{"compound": "W2Mo2CrN5", "space_group": "P3m1, no. 156", "method": "PBEsol+DMFT", "largest long-lived d-shell local moment in the paramagnetic state [Bohr magnetons]": 1.964, "max. instantaneous d moment [Bohr magnetons]": 2.687, "quasi-particle mass in units of the bare band mass": 1.965}
{"compound": "YMn3Ga9", "space_group": "C2/m, no. 12", "system": "[001] axis strained uniaxially by +3%", "method": "PBEsol+DMFT", "largest long-lived d-shell local moment in the paramagnetic state [Bohr magnetons]": 1.628, "max. instantaneous d moment [Bohr magnetons]": 2.470, "quasi-particle mass in units of the bare band mass": 2.697}
{"compound": "PtPdSe3S", "space_group": "C2/m", "system": "P-1 order with 46% unlike pairs", "method": "PBEsol+DMFT", "largest long-lived d-shell local moment in the paramagnetic state [Bohr magnetons]": 0.050, "max. instantaneous d moment [Bohr magnetons]": 0.959, "quasi-particle mass in units of the bare band mass": 1.028}
{"compound": "Mn3CoGa4", "space_group": "P4/mmm", "system": "on the lattice of Mn3CoAl4", "method": "PBEsol+DMFT", "largest long-lived d-shell local moment in the paramagnetic state [Bohr magnetons]": 2.769, "max. instantaneous d moment [Bohr magnetons]": 3.121}
{"compound": "La5Nb2O12", "space_group": "C2/m", "system": "+1.5% uniaxial strain along [100]", "method": "PBEsol+DMFT", "largest long-lived d-shell local moment in the paramagnetic state [Bohr magnetons]": 0.199, "max. instantaneous d moment [Bohr magnetons]": 1.413, "quasi-particle mass in units of the bare band mass": 1.317}
{"compound": "Ta2Hf3CrN6", "space_group": "C2/m, no. 12", "method": "PBEsol+DMFT", "largest long-lived d-shell local moment in the paramagnetic state [Bohr magnetons]": 0.289, "max. instantaneous d moment [Bohr magnetons]": 1.704, "quasi-particle mass in units of the bare band mass": 1.149}
{"compound": "Ir2Pt3Ni2", "space_group": "R3m", "method": "PBEsol+DMFT", "largest long-lived d-shell local moment in the paramagnetic state [Bohr magnetons]": 0.355, "max. instantaneous d moment [Bohr magnetons]": 1.044, "quasi-particle mass in units of the bare band mass": 1.324}
{"compound": "Sc2CoAl", "space_group": "P4/mmm, no. 123", "system": "cell parameters taken from Sc2CoIn", "method": "PBEsol+DMFT", "largest long-lived d-shell local moment in the paramagnetic state [Bohr magnetons]": 0.452, "max. instantaneous d moment [Bohr magnetons]": 1.472, "quasi-particle mass in units of the bare band mass": 1.596}
{"compound": "La6FeBi2", "space_group": "P-62m", "system": "on the lattice of Y6FeBi2", "method": "PBEsol+DMFT", "largest long-lived d-shell local moment in the paramagnetic state [Bohr magnetons]": 0.573, "max. instantaneous d moment [Bohr magnetons]": 1.898, "quasi-particle mass in units of the bare band mass": 1.134}
{"compound": "RuPtAl2", "space_group": "Pmmm, no. 47", "system": "P4/mmm atomic arrangement with 33% mixed pairs", "method": "PBEsol+DMFT", "largest long-lived d-shell local moment in the paramagnetic state [Bohr magnetons]": 0.058, "max. instantaneous d moment [Bohr magnetons]": 1.345, "quasi-particle mass in units of the bare band mass": 1.034}
{"compound": "Sr3V2Se7", "space_group": "I4/mmm, no. 139", "system": "at p = 4.5 GPa", "method": "PBEsol+DMFT", "largest long-lived d-shell local moment in the paramagnetic state [Bohr magnetons]": 0.997, "max. instantaneous d moment [Bohr magnetons]": 2.005, "quasi-particle mass in units of the bare band mass": 1.801}
{"compound": "Y2CoWO6", "space_group": "R-3", "method": "PBEsol+DMFT", "largest long-lived d-shell local moment in the paramagnetic state [Bohr magnetons]": 1.851, "max. instantaneous d moment [Bohr magnetons]": 1.923}
{"compound": "FeCo2Ni2", "space_group": "R3m", "system": "-0.75% biaxial strain in the (0001) plane", "method": "PBEsol+DMFT", "largest long-lived d-shell local moment in the paramagnetic state [Bohr magnetons]": 1.440, "max. instantaneous d moment [Bohr magnetons]": 2.231, "quasi-particle mass in units of the bare band mass": 2.341}
{"compound": "Cs2AgRhCl6", "space_group": "Fm-3m, no. 225", "method": "PBEsol+DMFT", "largest long-lived d-shell local moment in the paramagnetic state [Bohr magnetons]": 0.000, "max. instantaneous d moment [Bohr magnetons]": 1.097}
{"compound": "YPd4Cu2Ga", "space_group": "R-3m, no. 166", "method": "PBEsol+DMFT", "largest long-lived d-shell local moment in the paramagnetic state [Bohr magnetons]": 0.011, "max. instantaneous d moment [Bohr magnetons]": 0.674, "quasi-particle mass in units of the bare band mass": 1.007}
{"compound": "ZnCoC4N4Se4", "space_group": "I-4, no. 82", "method": "PBEsol+DMFT", "largest long-lived d-shell local moment in the paramagnetic state [Bohr magnetons]": 2.694, "max. instantaneous d moment [Bohr magnetons]": 2.769}